Calculated properties

magnesium carbodiimide (R-3m), +1% biaxial strain parallel to (11-20) by r2SCAN -> elastic strain energy 1.894 meV per atom, mean in-plane stress σ_∥ (positive = tensile) 2.991 GPa
intermetallic Ta5Ru (C2/m), uniaxially strained by -3% along [010] by HSE06 -> mean atomic volume 17.0 A^3/atom
LaCo2GeP (I4mm) by r2SCAN -> formation energy per atom -0.79 eV per atom
titanium nickel gallium carbide Ti4NiGaC2 (P-6m2) by HSE12s -> mean density of states in a window of roughly ±0.2 eV centred on E_F 0.305 states/eV per atom